Calculated properties

Task: estimate the r2SCAN+D3(BJ) result for Ta₂Zr₂Se₇S (P3m1) (long dopant–dopant distance).
Answer: lattice parameter a 7.239 angstrom, c-axis length 12.34 angstrom and minimum S–S separation 6.128 angstrom

Q: What does HSE06 give for neutral antisite Pd on the Ca sublattice (PdCa) in AuPd₃Ca₂Si₄ (P4̄m2) (30-atom supercell)?
A: The density of states within about 0.4 eV of the Fermi energy is 0.355 states/eV per atom.

Q: What does r2SCAN give for USi₃ (Pm3̄m)?
A: The lattice parameter a is 4.007 angstrom, the ρ_calc is 8.318 g/cm^3, the average nearest-neighbor distance ⟨dNN⟩ is 2.833 angstrom and the shortest interatomic distance is 2.833 angstrom.
When it is measured, a = 4.04 Å (Cu3Au type) and the density is 8.15 g/cm³ (cubic, theoretical density).

Q: What does MS-PBEl give for neutral antisite Ga on the Ir sublattice (GaIr) in Al₂GaCuIr₂Ti₃ (Amm2) (27-atom supercell)?
A: The density of states within about 0.4 eV of the Fermi energy is 0.540 states/eV per atom.

Q: What does HSE06 give for a (010) slab of In₂Ti₃Se₆ (C2/m) (16.0 Å thick layer) (remark: doubtful: it includes the strain energy of another functional's geometry)?
A: The surface energy σ is 0.42 J/m².

Task: estimate the HSE06 result for Na substituting for Li in Li2CuAs (P-3m1) (1 in 36).
Answer: density of states within about 0.4 eV of the Fermi energy 0.033 states/eV per atom

Task: estimate the BEEF-vdW result for Nb6PtAl (Pm-3).
Answer: density of states within about 0.4 eV of the Fermi energy 1.202 states/eV per atom

Task: estimate the r2SCAN result for In on the Cd site (InCd) (site 3 of 3) in Cd₇MgTe₈ (I4̄2m) (1 out of 14).
Answer: lattice parameter a 6.572 angstrom, c-axis length 26.28 angstrom, average distance from the dopant site to its 4 nearest neighbors 2.965 angstrom and relative variation of the volume per atom 1.154 %

Q: What does r2SCAN give for Mn on the Sn site (MnSn) in rock-salt SnSe (Fm3̄m) (1 out of 16) (remark: doubtful)?
A: The ΔE_sub is -0.63 eV.

Q: What does HSE06 give for Cd₅STe₄ (C2/m)?
A: The calculated band gap is 0.00 eV.

Q: What does LDA give for a neutral Te vacancy defect (VTe) (site 4 of 4) in GaAuTe₂ (P1) (32-atom simulation cell, with respect to the elemental phases) (remark: doubtful: it includes the strain energy of another functional's geometry)?
A: The E_form is 1.53 eV.

Task: estimate the TASK result for a (112̄0) slab of BiSrO₃ (R3̄) (12.2 Å thick layer).
Answer: calculated minimum direct energy gap 2.192 eV

Task: estimate the PBEsol result for Ge on the Cr site (GeCr) in L12 Pt₃Cr (Pm3̄m) (1 out of 8).
Answer: density of states within about 0.4 eV of the Fermi energy 1.060 states/eV per atom, spin polarization near the Fermi level 57.69 %, total spin moment ms of the cell 19.11 Bohr magnetons and largest local magnetic moment (spin contribution) 2.766 Bohr magnetons

Task: estimate the MGGAC result for Ag substituting for Mg (site 4 of 4) in Mg7ZnO8 (P4/mmm) (1 in 28).
Answer: total spin moment ms of the cell 1.002 Bohr magnetons and largest local magnetic moment (spin contribution) 0.485 Bohr magnetons

Task: estimate the r2SCAN+SOC result for Ag₃Au₂Pd₂ (C2/m).
Answer: density of states within about 0.2 eV of the Fermi energy 0.294 states/eV per atom

Task: estimate the r2SCAN+SOC result for a neutral Sr-on-In antisite (site 1 of 3) in Sr2Ag3In4Sn (P-4m2) (30-atom cell, from the pure elements) (remark: doubtful: it includes the strain energy of another functional's geometry).
Answer: E_form 0.79 eV

Task: estimate the PBEsol result for Co on the Cr site (CoCr) in CrTaB₄ (P6/mmm) (1 out of 4).
Answer: ΔE_sub 1.02 eV

Task: estimate the PET-OMat-S (machine-learned potential) result for ScYCS (P6₃mc).
Answer: cell volume per atom 17.3 Å3/atom

Q: What does r2SCAN give for IrPt2AgO6 (R3)?
A: The Voigt–Reuss–Hill shear modulus is 36.17 GPa, the VRH-averaged elastic modulus E is 101.5 GPa, the C11 is 287.5 GPa, the C12 is 192.9 GPa, the C13 is 145.1 GPa and the C33 is 161.5 GPa.

Q: What does PBEsol+DMFT give for Ga₄NiCo₃Ir₄Fe₂Hf₂ (Fmm2)?
A: The largest lasting magnetic moment of any d shell in the paramagnetic regime is 2.459 Bohr magnetons and the instantaneous d-shell moment (maximum over sites) is 2.695 Bohr magnetons.

Task: estimate the r2SCAN result for Ir on the Ru site (IrRu) in AgRuF₆ (P3̄1c) (1 out of 6).
Answer: lattice parameter a 5.170 angstrom, c-axis length 10.12 angstrom, average distance from the dopant site to its 6 nearest neighbors 1.903 angstrom and relative variation of the volume per atom -0.406 %

Task: estimate the r2SCAN result for Ti on the Cr site (TiCr) in Cr₄WHf (F4̄3m) (1 out of 16).
Answer: ΔE_sub -0.32 eV

Q: What does HSE06 give for a (100) slab of Pt₄BaSi₄ (I4/m) (4.2 Å thick layer)?
A: The work function Φ is 4.56 eV.

Q: What does HSE12s give for Au on the Pd site (AuPd) in NiPdFe₃Mn (Pm) (1 out of 6)?
A: The density of states within about 0.4 eV of the Fermi energy is 0.206 states/eV per atom and the spin polarization near the Fermi level is -11.54 %.

Task: estimate the OFR2 result for a slab model of the (101) surface of Ir₃Si (≈11-Å-thick layer).
Answer: density of states within about 0.2 eV of the Fermi energy 0.766 states/eV per atom

Q: What does r2SCAN+D3(BJ) give for Ga₂Al₃InTe₃Se₃ (Cm)?
A: The ρ_calc is 4.545 g/cm^3, the average nearest-neighbor distance ⟨dNN⟩ is 2.515 angstrom, the lattice parameter a is 17.29 angstrom, the lattice parameter b is 3.975 angstrom, the c-axis length is 10.54 angstrom and the β (conventional cell) is 105.5 °.

Task: estimate the r2SCAN result for a neutral Pd vacancy defect (VPd) (site 2 of 3) in Pd₅NbMg₄ (P4/mmm) (40-atom supercell).
Answer: average outward relaxation of the first-neighbor shell around the defect -0.023 angstrom and maximum displacement of a host atom from its unrelaxed position 0.067 angstrom

Task: estimate the PBEsol result for a neutral Fe vacancy defect (VFe) (site 4 of 5) in NiPt₃Fe₈ (Pmmm) (48-atom simulation cell, with respect to the elemental phases).
Answer: E_form 1.70 eV

Q: What does PBEsol give for a neutral P-on-Fe antisite in Nb4FeP (P4/mcc) (24-atom cell, from the pure elements)?
A: The E_form is -2.93 eV.

Q: What does HSE06 give for a (110) slab of AlZnPdTi (F4̄3m) (8.7 Å thick layer)?
A: The work function Φ is 4.54 eV.

Q: What does r2SCAN give for Pd on the Si site (PdSi) in Ta₂Si (I4/mcm) (1 out of 8)?
A: The ΔE_sub is 1.36 eV.

Q: What does HSE06 give for a (101̄0) slab of Zn₂IrY₃Mg₃ (P6̄2m) (6.2 Å thick layer)?
A: The work function Φ is 2.98 eV.